First-principles data

According to r2SCAN, AuPd₈P₂ [No. 12] has an imaginary part of the interband dielectric function at 3 eV of 11 and an imaginary part of the interband dielectric function at 5 eV of 5.8. According to r2SCAN, Zn₃Au₄Mn [No. 139] has an average volume per atom of 16 Å3/atom. At the r2SCAN level, AgBiMo2O8 [I-4] shows a valence-band separation Ev1 − Ev2 of 0.04 eV. According to r2SCAN+U, LiMnVF6 [P42nm] has a largest spin magnetic moment in an atom-centered sphere of 4.23 Bohr magnetons, an average spin splitting within 1 eV below the valence band maximum of 0.028 eV, an average spin splitting within 1 eV above the conduction band minimum of 0.010 eV and a ΔE (lowest non-altermagnetic order minus lowest altermagnetic order) of 0.3 meV per magnetic atom.